Simulation summary

NbRu4MoC6 (space group P-6m2) by PET-OMat-S (machine-learned potential) -> Voigt–Reuss–Hill shear modulus 124.7 GPa, Hill Young's modulus E_H 330.6 GPa, elastic tensor component C11 465.4 GPa, elastic tensor component C12 241.5 GPa, elastic tensor component C13 182.8 GPa, elastic tensor component C33 733.1 GPa
rhombohedral ordered RuGe0.25Si0.75 (space group R3, rhombohedral) by SevenNet-l3i5 (machine-learned potential) -> Voigt–Reuss–Hill shear modulus 52.60 GPa, Hill Young's modulus E_H 139.8 GPa, elastic tensor component C11 233.4 GPa, elastic tensor component C12 98.34 GPa, elastic tensor component C13 75.52 GPa, elastic tensor component C33 256.3 GPa
monoclinic AuFeV2O7 (space group C2, monoclinic) by PET-OMat-S (machine-learned potential) -> Voigt–Reuss–Hill shear modulus 38.10 GPa, Hill Young's modulus E_H 97.76 GPa
tetragonal ordered InAs0.5Sb0.5 (space group P-4m2, tetragonal) by revPBE (remark: doubtful) -> Voigt–Reuss–Hill shear modulus 20.92 GPa, Hill Young's modulus E_H 53.37 GPa, elastic tensor component C11 70.83 GPa, elastic tensor component C12 18.17 GPa, elastic tensor component C13 29.78 GPa, elastic tensor component C33 59.33 GPa